ordered Ta0.625Nb0.375 [No. 123] was studied in r²SCAN, where its distance between the nearest tantalum and niobium atoms equals 2.85 angstrom.
Within r²SCAN+U, LiCu2O2 (lithium copper oxide) [No. 62] is found to have a distance between the nearest copper and oxygen atoms of 1.86 angstrom and a distance between the nearest lithium and oxygen atoms of 2.05 angstrom.
Within r²SCAN, Rb2Nb3F9 (rubidium niobium fluoride) [No. 12] is found to have a distance between the nearest niobium and fluorine atoms of 2.05 angstrom and a distance between the nearest rubidium and fluorine atoms of 2.70 angstrom.
LiAgThSe3 [Cmcm] was studied in r²SCAN+rVV10, where its distance between the nearest silver and selenium atoms equals 2.58 angstrom, its distance between the nearest lithium and selenium atoms equals 2.80 angstrom and its distance between the nearest thorium and selenium atoms equals 2.91 angstrom.
Within r²SCAN, CaAu4Sn [F-43m] is found to have a dNN(Au–Au) of 2.80 angstrom, a distance between the nearest gold and tin atoms of 3.28 angstrom and a distance between the nearest calcium and gold atoms of 3.28 angstrom.
Within r²SCAN, K2SrNb6Cl18 (potassium strontium niobium chloride) [No. 148] is found to have a distance between the nearest niobium and chlorine atoms of 2.46 angstrom, a distance between the nearest strontium and chlorine atoms of 2.92 angstrom and a distance between the nearest potassium and chlorine atoms of 3.31 angstrom.
Ba2Rh5B4 (barium rhodium boride) [No. 69] was studied in r²SCAN, where its distance between the nearest rhodium and boron atoms equals 2.16 angstrom and its distance between the nearest barium and boron atoms equals 3.13 angstrom.
Within r²SCAN, Ba2Ca3Pt4 [P21/c] is found to have a dNN(Pt–Pt) of 2.76 angstrom, a distance between the nearest calcium and platinum atoms of 2.97 angstrom and a distance between the nearest barium and platinum atoms of 3.24 angstrom.
ordered MgIn1.5Ga0.5 [No. 25] was studied in r²SCAN, where its distance between the nearest indium and gallium atoms equals 2.84 angstrom, its distance between the nearest magnesium and gallium atoms equals 2.92 angstrom, its dNN(In–In) equals 3.02 angstrom and its dNN(Mg–Mg) equals 3.11 angstrom.
Within r²SCAN, skutterudite Fe4PrSb12 is found to have a distance between the nearest iron and antimony atoms of 2.56 angstrom and a distance between the nearest praseodymium and antimony atoms of 3.42 angstrom.
β-cuprous aluminum tetrachloride was studied in r²SCAN+rVV10, where its distance between the nearest aluminum and chlorine atoms equals 2.15 angstrom and its distance between the nearest copper and chlorine atoms equals 2.29 angstrom.
Within r²SCAN, intermetallic PdPtSn2 [No. 11] is found to have a distance between the nearest platinum and tin atoms of 2.73 angstrom and a distance between the nearest palladium and tin atoms of 2.77 angstrom.
Within r²SCAN, intermetallic ScCu2Zn9 [No. 191] is found to have a distance between the nearest copper and zinc atoms of 2.41 angstrom and a dNN(Sc–Sc) of 2.85 angstrom.
LaEu3V4O16 (lanthanum europium vanadium oxide) [No. 21] was studied in r²SCAN, where its distance between the nearest vanadium and oxygen atoms equals 1.71 angstrom, its distance between the nearest europium and oxygen atoms equals 2.35 angstrom and its distance between the nearest lanthanum and oxygen atoms equals 2.45 angstrom.
Within r²SCAN, Ga2Ba2Ge2As [No. 12] is found to have a dNN(Ge–Ge) of 2.50 angstrom, a distance between the nearest gallium and germanium atoms of 2.56 angstrom, a distance between the nearest gallium and arsenic atoms of 2.70 angstrom and a distance between the nearest barium and gallium atoms of 3.28 angstrom.
Zr6CBr12 [No. 148] was studied in r²SCAN+rVV10, where its distance between the nearest zirconium and carbon atoms equals 2.24 angstrom and its distance between the nearest zirconium and bromine atoms equals 2.67 angstrom.
Sr3ScTa2O9 (strontium scandium tantalum oxide) [No. 164] was studied in r²SCAN, where its distance between the nearest tantalum and oxygen atoms equals 1.96 angstrom, its distance between the nearest scandium and oxygen atoms equals 2.07 angstrom and its distance between the nearest strontium and oxygen atoms equals 2.83 angstrom.
BaPb2Br6 (barium lead bromide) [No. 162] was studied in r²SCAN+rVV10, where its distance between the nearest lead and bromine atoms equals 3.02 angstrom and its distance between the nearest barium and bromine atoms equals 3.21 angstrom.
Within r²SCAN, Sc6Ru7Ga16 [Fm-3m] is found to have a distance between the nearest ruthenium and gallium atoms of 2.53 angstrom and a distance between the nearest scandium and gallium atoms of 2.83 angstrom.
CaMn7O12 [Im-3] was studied in r²SCAN+U, where its distance between the nearest manganese and oxygen atoms equals 1.93 angstrom and its distance between the nearest calcium and oxygen atoms equals 2.64 angstrom.
Ca2Ni3Cu4 [Fmmm] was studied in r²SCAN, where its dNN(Ni–Ni) equals 2.41 angstrom, its dNN(Cu–Cu) equals 2.44 angstrom and its distance between the nearest calcium and copper atoms equals 2.84 angstrom.
Within r²SCAN, Pd2VTe4 (palladium vanadium telluride) [No. 12] is found to have a distance between the nearest palladium and tellurium atoms of 2.68 angstrom and a distance between the nearest vanadium and tellurium atoms of 2.75 angstrom.
brannerite-type copper metavanadate [No. 12] was studied in r²SCAN+U, where its distance between the nearest vanadium and oxygen atoms equals 1.65 angstrom and its distance between the nearest copper and oxygen atoms equals 1.89 angstrom.
intermetallic CeSc3Ru3 [No. 160] was studied in r²SCAN, where its distance between the nearest cerium and ruthenium atoms equals 2.52 angstrom and its distance between the nearest scandium and ruthenium atoms equals 2.69 angstrom.
Within r²SCAN, Zr8Co2Ru [C2/m] is found to have a distance between the nearest zirconium and cobalt atoms of 2.39 angstrom and a distance between the nearest zirconium and ruthenium atoms of 2.74 angstrom.
La3MgCu2 [P4/mmm] was studied in r²SCAN, where its distance between the nearest lanthanum and copper atoms equals 3.10 angstrom and its distance between the nearest lanthanum and magnesium atoms equals 3.51 angstrom.
Within r²SCAN, Rb2PdH4 [P42/mnm] is found to have a distance between the nearest palladium and hydrogen atoms of 1.65 angstrom and a distance between the nearest rubidium and hydrogen atoms of 2.98 angstrom.
CsC2N5 [No. 15] was studied in r²SCAN, where its distance between the nearest carbon and nitrogen atoms equals 1.16 angstrom, its dNN(N–N) equals 1.32 angstrom and its distance between the nearest cesium and nitrogen atoms equals 3.24 angstrom.
intermetallic CaLa2CoBi [No. 123] was studied in r²SCAN+rVV10, where its distance between the nearest lanthanum and cobalt atoms equals 2.54 angstrom, its distance between the nearest calcium and cobalt atoms equals 2.78 angstrom and its distance between the nearest calcium and bismuth atoms equals 3.59 angstrom.
Cs2TlInI6 [R-3] was studied in r²SCAN+rVV10, where its distance between the nearest indium and iodine atoms equals 2.92 angstrom, its distance between the nearest thallium and iodine atoms equals 3.32 angstrom and its distance between the nearest cesium and iodine atoms equals 3.87 angstrom.
Al2Co5SiB2 [No. 127] was studied in r²SCAN, where its distance between the nearest cobalt and boron atoms equals 2.00 angstrom, its distance between the nearest cobalt and silicon atoms equals 2.33 angstrom and its distance between the nearest aluminum and boron atoms equals 2.40 angstrom.
La6RhSe5 (lanthanum rhodium selenide) [No. 12] was studied in r²SCAN+rVV10, where its distance between the nearest lanthanum and rhodium atoms equals 2.91 angstrom and its distance between the nearest lanthanum and selenium atoms equals 3.04 angstrom.